Calculated properties

a-Al$_{2}$O$_{3}$ surface covered with fluorine at 7.2 atoms/nm², reaction F* + SiMe3(NMe2) → NMe2* + SiMe3F (SiMe3(NMe2) = (dimethylamino)trimethylsilane), 1.11 nm² cell, gas at 10 Pa; transition-state theory on optB88-vdW//r²SCAN+rVV10 (remark: r2SCAN+rVV10 missed its lab check on sticking probabilities; one patch of a glass that a learned potential made; other bonds change too; the slab has a lower form); k$_{B}$ T² d ln k/dT for the reaction from the adsorbed state at 250 °C 1.79 eV; log10 of the surface reaction rate constant relative to the adsorbed state, k in s⁻¹, T = 250 °C -3.9; log10(k$_{rev}$/s⁻¹) at 250 °C 7.3; base-10 logarithm of the reactive sticking coefficient, 250 °C -6.1
Cu$_{2}$O(100) with a bridging OH density of 5.6 nm⁻², as a model of the native oxide on Cu, reaction [C2H5O]* + HfCl4 → Cl* + [C2H5O]HfCl3 at a full inhibitor layer of ethanol (bound by EtOH + OH* → C2H5O* + H2O; 5.6 per nm²), 1.43 nm² cell, gas at 10 Pa; transition-state theory on r²SCAN+rVV10 (remark: not checked against measurements; a higher saddle may lie on the way; an unconfirmed saddle; with estimated vibrations); k$_{B}$ T² d ln k/dT for the reaction from the adsorbed state at 250 °C 0.73 eV; log10 of the pre-exponential factor for the reaction from the adsorbed state in s⁻¹ at 250 °C 12.5; log10 of the surface reaction rate constant relative to the adsorbed state, k in s⁻¹, T = 250 °C 5.5; base-10 logarithm of the reactive sticking coefficient, 250 °C -8.6
OH-terminated amorphous SiO$_{2}$ (4.1 OH nm⁻²), reaction O-H* + HfCp(NMe2)3 → O-Hf(C5H5)(NMe2)2* + HNMe2 (HfCp(NMe2)3 = (cyclopentadienyl)tris(dimethylamido)hafnium) at a full inhibitor layer of trimethoxy(phenyl)silane (bound by SiPh(OMe)3 + H* → SiC8H11O2* + CH4O; 2.1 per nm²), 1.45 nm² cell, gas at 10 Pa; transition-state theory on HSE06-D3(BJ)//r²SCAN+rVV10 (remark: not checked against measurements; an unconfirmed saddle; one patch of a glass that a learned potential made; the slab has a lower form; with estimated vibrations); k$_{B}$ T² d ln k/dT for the reaction from the adsorbed state at 250 °C 1.30 eV; log10 of the surface reaction rate constant relative to the adsorbed state, k in s⁻¹, T = 250 °C -3.9; log10(k$_{rev}$/s⁻¹) at 250 °C 10.2; base-10 logarithm of the reactive sticking coefficient, 250 °C -16.3
amorphous MoO3 with 4.1 OH per nm² (a model of molybdenum's native oxide), carrying the product of Mo(CO)6 → Mo(CO)5* + CO, reaction Mo(CO)5* + H2 → Mo(CO)5(H2) (which leaves the surface), 1.46 nm² cell, gas at 10 Pa; transition-state theory on HSE06-D3(BJ)//r²SCAN+rVV10 (remark: not checked against measurements; from a constrained structure, not a true saddle; one patch of a glass that a learned potential made; the precursor's own reaction is doubtful; with estimated vibrations); k$_{B}$ T² d ln k/dT for the reaction from the adsorbed state at 250 °C 0.51 eV; log10 of the surface reaction rate constant relative to the adsorbed state, k in s⁻¹, T = 250 °C 7.4; base-10 logarithm of the reactive sticking coefficient, 250 °C -5.1